Computed values

r2SCAN meta-GGA run on In3Se2 (10-11) surface (No. 166), 3.5 Å thick finished: average nearest-neighbor distance ⟨d_NN⟩ = 2.713 Å, slab thickness between the outermost nuclei = 1.685 Å, shortest nearest-neighbor distance = 2.708 Å
HSE06 hybrid DFT run on CsBeBr3 (No. 12) finished: calculated largest energy gap near the Fermi level = 6.035 eV, calculated ε(lowest unoccupied) − ε(highest occupied) = 6.035 eV
HSEsol run on MnAuAg (I4mm), (100) surface, 6.6 Å film finished: electronic DOS in a window of about ±0.2 eV centered on the Fermi energy = 0.341 states/eV per atom, degree of spin polarisation around E_F = -35.26 %, largest atomic spin magnetic moment = 4.555 Bohr magnetons
SG4 run on Ti5Cr (Cmmm) finished: electronic DOS in a window of about ±0.2 eV centered on the Fermi energy = 1.285 states/eV per atom
WC run on PtAu3 (No. 47) finished: electronic DOS in a window of about ±0.2 eV centered on the Fermi energy = 0.391 states/eV per atom, average v_F = 7.519 10⁵ m/s
DFT (PBEsol) run on ordered Hg0.5Zn0.5Te (No. 1), Al_Zn defect (site 1 of 3), substituted fraction x = 1/6 (remark: doubtful) finished: substitution energy E_sub = 0.65 eV
PBEsol+DMFT run on Hf2V2C3 (001) surface (No. 12), 14.9 Å thick finished: maximum long-time d-shell magnetic moment in the paramagnetic phase = 0.473 Bohr magnetons, largest instantaneous d-shell moment m_inst = 1.840 Bohr magnetons, mass enhancement factor = 1.245
HISS run on vanadium(IV) oxybromide (VOBr2) (No. 71), nanosheet, number of layers: 2 finished: calculated E_g = 1.55 eV
HSE06 hybrid DFT run on vacancy-ordered double perovskite potassium hexachlorotitanate(IV) (No. 225), (111) surface plane, 16.9 Å thick finished: γ_surf = 0.05 J m-2
HISS run on TaMo8 (No. 139) finished: calculated E_g = 0.00 eV
DFT (PBEsol) run on ordered Ta0.5Nb0.5C (No. 2), neutral V_C defect (site 3 of 5), 32-atom supercell, elemental reference states finished: defect formation enthalpy ΔH_f = 0.56 eV
DFT-LDA run on Pt6CuAgZn (No. 42) (remark: doubtful: it includes the strain energy of another functional's geometry) finished: formation enthalpy = -0.10 eV/atom
HSE06 hybrid DFT run on Ca4MgTe5 (No. 166), neutral V_Te defect (site 1 of 3), 30-atom supercell, elemental reference states (remark: doubtful: it includes the strain energy of another functional's geometry) finished: defect formation enthalpy ΔH_f = 4.33 eV
r2SCAN meta-GGA run on Ti2WRh (P4/mmm) finished: atomic volume = 15.3 Å^3/atom
vdW-DF-C09 run on ScGeO (No. 129) (remark: doubtful: it includes the strain energy of another functional's geometry) finished: formation enthalpy = -2.31 eV/atom
vdW-DF3-opt2 run on LiBaP (11-20) surface (No. 194), 4.5 Å thick finished: EA = 2.15 eV
DFT (PBEsol) run on LuScS2Br2, sheet (remark: doubtful) finished: EA = 4.55 eV
r2SCAN meta-GGA run on HfPd6Ag (No. 123), Li_Pd defect (next to 4 Ag and 8 Pd), substituted fraction x = 1/24 finished: cell length a = 3.972 Å, cell parameter along the c axis = 7.943 Å, average of the 12 shortest interatomic distances from the doping site = 2.820 Å, relative change in volume per atom = -0.107 %
HSEsol run on BeCd3S4 (100) surface (No. 121), 5.6 Å thick finished: calculated E_g = 1.33 eV
DFT (PBEsol) run on ZrTiV2N4 (R3m), O substituting for N (site 4 of 8), 12.5% O finished: electronic DOS in a window of about ±0.4 eV centered on the Fermi energy = 0.607 states/eV per atom
AM05 run on Ca2ZrSnN4 (No. 10) finished: calculated largest energy gap near the Fermi level = 0.975 eV, calculated ε(lowest unoccupied) − ε(highest occupied) = 0.975 eV
vdW-DF-cx run on Ta3Mo5 (No. 65), neutral Mo_Ta defect (site 2 of 2), 32-atom host supercell finished: electronic DOS in a window of about ±0.4 eV centered on the Fermi energy = 0.552 states/eV per atom
PBEsol+D3(BJ)+SOC run on Ti2Ga5 (P4/mbm), (100) surface, 9.0 Å film finished: work function = 3.93 eV
DFT (PBEsol) run on InMnI3 (No. 12) (remark: not the ground state) finished: cell length a = 13.65 Å, b = 10.37 Å, cell parameter along the c axis = 5.336 Å, mass density = 4.840 g/cm3, average nearest-neighbor distance ⟨d_NN⟩ = 2.779 Å, conventional-cell β = 90.45 deg